Within ωB97X-D3(BJ), the gas-phase ligand exchange Mo(CH2CHCH2)Cp(CO)2 + SiCl4 → MoCpCl(CO)2 + SiCl3CH2CHCH2 is found to have a r_Mo–Cl (new bond in product 1) of 2.31 angstrom, a Mayer bond order (MBO) of the newly formed Mo–Cl bond in the first product of 0.99, a Hirshfeld charge q(Mo) in the first product of 0.41 e, a newly formed Si–C bond distance in product 2 of 1.85 angstrom, a Mayer bond order of the second product's new silicon–carbon bond of 1.10 and a charge on the silicon centre in the second product by Hirshfeld partitioning of 0.36 e.